Calculated properties

Compound & Case & Method & Electronic (clamped-ion) part of the piezoelectric coefficient e33 [C m⁻²] & e33^int [C m⁻²] & C33 (clamped-ion) [GPa] \\
\hline
polar orthorhombic (Pca21) HfO2 with C on 1.56% of the anion sites and compensating vacancies on 1.56% of the O sites & stress-free, Hf32CO62 cell, single domain, axis 1 the long one and 3 along the polarization as counted from fluorite & r2SCAN+rVV10 & 0.58 & -1.67 & 464 \\